Calculated properties

With ωB97M-V/SMD//B3LYP-D4, we obtain for the aqueous cleavage of the Si-O bond of Si(OH)3-OZr(OH)3 (a cluster model of a silicate of Zr) by water (3 further explicit waters, in pure water, an alternative to the lowest path found, associative path) (remark: this method missed its lab check; the metal has fewer neighbors than in many solids, so may react far more easily than its film; the metal may hold too few waters; forms with a further bridge, which can be much lower, were left out) a free energy of activation ΔG_act (25 °C, max. rise from reactants or any prior minimum) of 79.1 kJ mol⁻¹.
With PBE0-D3(BJ)/SMD//B3LYP-D4, we obtain for the aqueous cleavage of the Si-O bond of Si(OH)2F-OSi(OH)3 (a cluster model of SiO2) by water (3 further explicit waters, in pure water, an alternative to the lowest path found, associative path) (remark: this method missed its lab check) a free energy of activation ΔG_act (25 °C, max. rise from reactants or any prior minimum) of 56.9 kJ mol⁻¹.
With ωB97M-V/C-PCM//B3LYP-D4, we obtain for the splitting of WO₂(OH)-OWO₂OH (model cluster for WO₃) at its W–O bond by aqueous HF with two etchant molecules taking part (via initial addition of the incoming ligand to the metal, 1 M etchant as a preformed complex, 3 added explicit waters) (remark: this method missed its lab check; rough, as its top isn't a saddle; the metal has fewer neighbors than in many solids, so may react far more easily than its film; the metal may hold too few waters; ωB97M-V's barriers on metals are below measured ones; forms with a further bridge, which can be much lower, were left out) a free energy of activation ΔG_act (25 °C, max. rise from reactants or any prior minimum) of 46.1 kJ mol⁻¹ and a log10 of the reaction rate per bond in 1/s from the Eyring equation at 25 °C with the preassociated etchant complex at 1 M of 4.7.
With ωB97M-V/SMD//B3LYP-D4, we obtain for the aqueous-phase oxidation of InCl₂(H₂O)-AsH₂ (a model cluster for InAs) with Br₂ at the In-As bond (3 additional explicit waters, etchant concentration 1 mol L⁻¹, via a stepwise oxidation mechanism, not the lowest route located) (remark: this method missed its lab check; rough, as a constrained structure stands in for a saddle; the vibrations don't confirm a saddle; the metal has fewer neighbors than in many solids, so may react far more easily than its film; the metal may hold too few waters; ωB97M-V's barriers on metals are below measured ones) a free energy of activation ΔG_act (25 °C, max. rise from reactants or any prior minimum) of 23.4 kJ mol⁻¹.
With ωB97M-V/SMD//B3LYP-D4, we obtain for the aqueous Si(OH)₂F-OSi(OH)₃ + H₂F₃⁻ reaction (Si–O cleavage, SiO₂ cluster model) (3 extra explicit H2O, [etchant] = 1 M, associative pathway) (remark: this method missed its lab check) a free energy of activation ΔG_act (25 °C, max. rise from reactants or any prior minimum) of 21.6 kJ mol⁻¹, a per-bond log10 TST rate (rate in s⁻¹) for 1 M etchant at T = 25 °C of 9.0 and a decimal logarithm of the second-order Eyring rate coefficient per bond in dm³ mol⁻¹ s⁻¹ at 25 °C and infinite dilution of 9.3.
Calculations on HF-mediated Si–O bond scission in the SiO₂ model cluster Si(OH)₂F-OSiH₃ in water (no further explicit waters, etchant at 1 mol/L, an alternative to the lowest path found, associative path) with DLPNO-CCSD(T)/CBS//B3LYP-D4 plus ωB97M-V/SMD solvation (remark: this method missed its lab check; the vibrations don't confirm a saddle) yield a free energy of activation ΔG_act (25 °C, max. rise from reactants or any prior minimum) of 110.2 kJ mol⁻¹.
Calculations on Si nitride Si-N scission by HCl (Si(NH₂)₂(OH)-NHSiH₃ cluster, aqueous phase) (1 M pre-complexed etchant, +3 explicit H2O, associative route) with DLPNO-CCSD(T)/CBS//B3LYP-D4 plus ωB97M-V/SMD solvation (remark: this method missed its lab check; probably overstates the barrier, as another protonated group would leave first; ωB97M-V's Si-N barriers are far below those from measured etch rates) yield a free energy of activation ΔG_act (25 °C, max. rise from reactants or any prior minimum) of 110.6 kJ mol⁻¹ and a log10 of the reaction rate per bond in 1/s from the Eyring equation at 25 °C with the preassociated etchant complex at 1 M of -6.6.
Calculations on the Si(OH)₃-GeH₃ + CH3C(O)OOH reaction in water (Si-Ge bond oxidation, cluster model of SiGe) (3 more waters included explicitly, 1 mol dm⁻³ etchant, oxidation proceeds stepwise) with LC-ωPBE-D3(BJ)/SMD//B3LYP-D4 (remark: this method missed its lab check; ωB97M-V's barriers for Ge and SiGe are far above those from measured etch rates) yield a free energy of activation ΔG_act (25 °C, max. rise from reactants or any prior minimum) of 91.7 kJ mol⁻¹ and a per-bond log10 TST rate (rate in s⁻¹) for 1 M etchant at T = 25 °C of -3.3.
With LC-ωPBE-D3(BJ)/SMD//B3LYP-D4, we obtain for H₂SO₄-mediated In–As bond scission in the InAs model cluster In(OH)₂(H₂O)-AsH₂ in water (via initial addition of the incoming ligand to the metal, 1 M etchant as a preformed complex, 3 added explicit waters) (remark: this method missed its lab check; the metal has fewer neighbors than in many solids, so may react far more easily than its film; the metal may hold too few waters; ωB97M-V's barriers on metals are below measured ones) a free energy of activation ΔG_act (25 °C, max. rise from reactants or any prior minimum) of 76.6 kJ mol⁻¹ and a log10 of the reaction rate per bond in 1/s from the Eyring equation at 25 °C with the preassociated etchant complex at 1 M of -0.6.
With PBE0-D3(BJ)/SMD//B3LYP-D4, we obtain for aqueous-phase acidic hydrolysis of the silicon–nitrogen bond by H₃O⁺ in silicon nitride modeled as the Si(OH)₃-NH₂ cluster (1 M etchant, 3 more waters treated explicitly, associative channel, distinct from the lowest-lying path found) (remark: this method missed its lab check; ωB97M-V's Si-N barriers are far below those from measured etch rates) a free energy of activation ΔG_act (25 °C, max. rise from reactants or any prior minimum) of 29.8 kJ mol⁻¹.
With ωB97M-V/C-PCM//B3LYP-D4, we obtain for aqueous-phase hydrolysis by H2O of the Si–N bond of the SiO_xN_y model cluster Si(OSiH₃)₃-NHSiH₃ (3 additional explicit water molecules, pure water, associative mechanism) (remark: this method missed its lab check; ωB97M-V's Si-N barriers are far below those from measured etch rates) a free energy of activation ΔG_act (25 °C, max. rise from reactants or any prior minimum) of 91.2 kJ mol⁻¹ and a lg(k/s⁻¹) per bond from Eyring theory in pure H2O at 25 °C of -3.2.
With PBE0-D3(BJ)/SMD//B3LYP-D4, we obtain for HF-mediated Sn–O bond scission in the SnO₂ model cluster Sn(OH)₃-OSn(OH)₃ in water (1 M etchant, 4 extra explicit solvent waters, competing path to the lowest found, bond from metal to incoming group forms first) (remark: this method missed its lab check; the metal has fewer neighbors than in many solids, so may react far more easily than its film; the metal may hold too few waters; ωB97M-V's barriers on metals are below measured ones; forms with a further bridge, which can be much lower, were left out) a free energy of activation ΔG_act (25 °C, max. rise from reactants or any prior minimum) of 56.5 kJ mol⁻¹.
With ωB97M-V/C-PCM//B3LYP-D4, we obtain for the aqueous cleavage of the Sn-O bond of Sn(CH3)(OH)2-OSn(OH)2CH3 (a cluster model of a tin-oxo resist) by acid hydrolysis with H3O⁺ (3 additional explicit water molecules, 1 M etchant, hydrolysis) (remark: this method missed its lab check; rough, as its top isn't a saddle; the metal has fewer neighbors than in many solids, so may react far more easily than its film; the metal may hold too few waters; ωB97M-V's barriers on metals are below measured ones; forms with a further bridge, which can be much lower, were left out) a free energy of activation ΔG_act (25 °C, max. rise from reactants or any prior minimum) of 25.4 kJ mol⁻¹ and a per-bond log10 TST rate (rate in s⁻¹) for 1 M etchant at T = 25 °C of 8.3.
With DLPNO-CCSD(T)/CBS//B3LYP-D4 plus ωB97M-V/SMD solvation, we obtain for the aqueous cleavage of the Si-C bond of Si(OH)3-CH2SiH3 (a cluster model of SiC or SiCO) by HF (1 further explicit water, etchant at 1 mol/L, dissociative path) (remark: this method missed its lab check) a free energy of activation ΔG_act (25 °C, max. rise from reactants or any prior minimum) of 175.3 kJ mol⁻¹ and a per-bond log10 TST rate (rate in s⁻¹) for 1 M etchant at T = 25 °C of -17.9.
With PBE0-D3(BJ)/SMD//B3LYP-D4, we obtain for water-induced Ge–Ge bond scission in the GeH(GeH₃)₂-GeH₃ cluster model of germanium in aqueous solution (pure water, 3 explicit water molecules added, direct adduct-free alternative to the lowest pathway identified) (remark: this method missed its lab check; rough, as a constrained structure stands in for a saddle; ωB97M-V's barriers for Ge and SiGe are far above those from measured etch rates) a free energy of activation ΔG_act (25 °C, max. rise from reactants or any prior minimum) of 185.0 kJ mol⁻¹.
Calculations on the aqueous cleavage of the Si-Si bond of Si(SiH3)(PH2)(OH)-SiH3 (a cluster model of silicon with phosphorus) by HF (3 extra explicit H2O, [etchant] = 1 M, associative pathway) with LC-ωPBE-D3(BJ)/SMD//B3LYP-D4 (remark: this method missed its lab check) yield a free energy of activation ΔG_act (25 °C, max. rise from reactants or any prior minimum) of 109.8 kJ mol⁻¹ and a per-bond log10 TST rate (rate in s⁻¹) for 1 M etchant at T = 25 °C of -6.4.